Compound & Symmetry & System & Method & Remark & Result \\
\hline
trigonal Cd$_3$Se$_2$Te & P3m1 & +2.4% shear deformation between [1$\bar{1}$00] and [11$\bar{2}$0] & PBEsol & - & strain energy per atom 0.833 meV per atom; shear stress 0.388 GPa \\
YAlO3 & R-3c & +0.5% biaxial strain in the (0001) plane & PBEsol & - & strain energy per atom 0.673 meV per atom; half-trace of the in-plane stress tensor (compression negative) 2.455 GPa \\
hexagonal InGaSSe & P$\bar{6}$m2 & under uniaxial strain of -2% in the [1$\bar{1}$00] direction & PBE+D3 & - & strain energy per atom 2.422 meV per atom; uniaxial stress σ (positive in tension) -1.423 GPa \\
Li2GaAlO4 & C2/m & +1% biaxial strain in the (001) plane & r²SCAN & - & strain energy per atom 1.251 meV per atom; half-trace of the in-plane stress tensor (compression negative) 2.813 GPa \\
monoclinic Cd$_6$S$_3$Se$_2$Te & Cm & under uniaxial strain of +1.6% in the [010] direction & PBEsol & - & strain energy per atom 0.879 meV per atom; uniaxial stress σ (positive in tension) 0.716 GPa \\
rhombohedral HfZrC$_2$ & R$\bar{3}$m & +1% (0001) biaxial strain & PET-MAD-S 1.6 (machine-learned potential) & - & strain energy per atom 3.631 meV per atom; half-trace of the in-plane stress tensor (compression negative) 4.486 GPa \\
SnSi3 & P3m1 & -1.6% uniaxial strain along [11-20] & PBE0 & doubtful: it includes the strain energy of another functional's geometry & strain energy per atom 6.103 meV per atom \\
K2AgAlCl6 & Fm-3m & -0.8% biaxial strain in the (001) plane & PBE & - & strain energy per atom 0.481 meV per atom; half-trace of the in-plane stress tensor (compression negative) -0.381 GPa \\
cubic IrSi & P2$_1$3 & under uniaxial strain of +1% in the [001] direction & PBEsol & - & strain energy per atom 0.973 meV per atom; uniaxial stress σ (positive in tension) 2.395 GPa \\
zinc-blende HgSe & F$\bar{4}$3m & +4.5% (001) biaxial strain & vdW-DF-cx & - & strain energy per atom 9.848 meV per atom; half-trace of the in-plane stress tensor (compression negative) 1.233 GPa \\
ZrSSe & - & 2D form, in-plane ε$_{xx}$ = ε$_{yy}$ = +0.5% & SevenNet-0 (machine-learned potential) & - & strain energy per atom 0.437 meV per atom; average in-plane stress (tensile positive) 0.345 N/m \\
GaAlAsSb & Pmm2 & -3% biaxial strain in the (001) plane & LDA & - & strain energy per atom 15.45 meV per atom; half-trace of the in-plane stress tensor (compression negative) -3.419 GPa \\
orthorhombic Ru$_{11}$Rh & Amm2 & (010) in-plane biaxial strain of +2.4%, no out-of-plane cell relaxation & PET-OMat-S (machine-learned potential) & - & strain energy per atom 34.23 meV per atom; half-trace of the in-plane stress tensor (compression negative) 15.48 GPa \\
BiSbTe$_3$ & - & 2D form, in-plane ε$_{xx}$ = ε$_{yy}$ = +1.5% & PET-OMAD-S (machine-learned potential) & - & strain energy per atom 2.560 meV per atom; average in-plane stress (tensile positive) 0.838 N/m \\
monoclinic PtPdAuCd & P2/m & (001) in-plane biaxial strain of +3%, no out-of-plane cell relaxation & PET-OMat-S (machine-learned potential) & - & strain energy per atom 27.54 meV per atom; half-trace of the in-plane stress tensor (compression negative) 7.895 GPa \\
KLaC2O6 & Cm & +3% biaxial strain in the (001) plane, other dimensions held & PBEsol & - & strain energy per atom 6.398 meV per atom; half-trace of the in-plane stress tensor (compression negative) 2.771 GPa \\
tetragonal SrCaRu$_2$O$_6$ & I$\bar{4}$2m & -1.2% (001) biaxial strain & MACE-MPA-0 (machine-learned potential) & - & strain energy per atom 1.845 meV per atom; half-trace of the in-plane stress tensor (compression negative) -2.067 GPa \\
rhombohedral CuNbO$_3$ & R$\bar{3}$c & -3% uniaxial deformation along [11$\bar{2}$0], cell otherwise fixed & SevenNet-l3i5 (machine-learned potential) & - & strain energy per atom 9.985 meV per atom; uniaxial stress σ (positive in tension) -9.489 GPa \\
β-Si$_3$N$_4$ & P6$_3$/m & +1.2% (0001) biaxial strain & MACE-MPA-0+D3(BJ) (machine-learned potential) & - & strain energy per atom 5.066 meV per atom; half-trace of the in-plane stress tensor (compression negative) 6.404 GPa \\
rhombohedral MgZnGe$_2$O$_6$ & R3 & -1% (0001) biaxial strain & MACE-MPA-0 (machine-learned potential) & - & strain energy per atom 2.683 meV per atom; half-trace of the in-plane stress tensor (compression negative) -4.267 GPa \\
monoclinic Au$_2$CuSn$_3$ & C2/m & +2% uniaxial deformation along [010], cell otherwise fixed & MACE-MPA-0 (machine-learned potential) & - & strain energy per atom 2.441 meV per atom; uniaxial stress σ (positive in tension) 1.713 GPa \\
monoclinic MgZnO$_2$ & Cm & -1% (001) biaxial strain & PET-MAD-S 1.6+D3(BJ) (machine-learned potential) & - & strain energy per atom 1.561 meV per atom; half-trace of the in-plane stress tensor (compression negative) -2.150 GPa \\
HfTiZr2O8 & I-42m & +2.25% biaxial strain in the (001) plane, other dimensions held & PBEsol+U & - & strain energy per atom 18.62 meV per atom; half-trace of the in-plane stress tensor (compression negative) 11.67 GPa \\
rhombohedral GeSi$_3$ & R3m & +2% (0001) biaxial strain & PBEsol & doubtful & strain energy per atom 10.19 meV per atom \\
ZrTiO4 & I-4m2 & -1.5% uniaxial strain along [001] & rigid-ion Morse (force field) & - & strain energy per atom 1.758 meV per atom; uniaxial stress σ (positive in tension) -2.925 GPa \\
thortveitite-type Y$_2$Si$_2$O$_7$ & - & under uniaxial strain of -0.8% in the [001] direction & PBE & - & strain energy per atom 0.356 meV per atom; uniaxial stress σ (positive in tension) -0.943 GPa \\
β-TeO$_3$ & - & -4.5% (0001) biaxial strain & PBEsol & - & strain energy per atom 23.41 meV per atom; half-trace of the in-plane stress tensor (compression negative) -7.490 GPa \\
orthorhombic AlTaO$_4$ & Cmc2$_1$ & -0.75% (001) biaxial strain & r²SCAN & - & strain energy per atom 1.347 meV per atom; half-trace of the in-plane stress tensor (compression negative) -2.409 GPa \\
orthorhombic HfTi$_3$O$_8$ & Immm & (001) in-plane biaxial strain of +2.25%, no out-of-plane cell relaxation & PET-OMat-S (machine-learned potential) & - & strain energy per atom 19.91 meV per atom; half-trace of the in-plane stress tensor (compression negative) 12.00 GPa \\
orthorhombic Pd$_3$Cu & Cmmm & (001) in-plane biaxial strain of +1.6%, no out-of-plane cell relaxation & MEAM (force field) & - & strain energy per atom 8.424 meV per atom; half-trace of the in-plane stress tensor (compression negative) 5.816 GPa \\
TiTaO4 & I-4m2 & -1.5% uniaxial strain along [100] & SevenNet-0 (machine-learned potential) & - & strain energy per atom 0.879 meV per atom; uniaxial stress σ (positive in tension) -1.603 GPa \\
MgGeO3 & R32 & +0.8% biaxial strain in the (11-20) plane & r²SCAN & - & strain energy per atom 1.277 meV per atom; half-trace of the in-plane stress tensor (compression negative) 3.021 GPa \\